ordered Mg0.5Zn0.5S [Cm], (001) biaxial strain, ε∥ = +2.4%, ε⊥ = 0 by HSE06@PBE → calculated direct band gap 3.619 eV
KLaHfO4 [P4/nmm] by PBEsol → calculated direct band gap 3.507 eV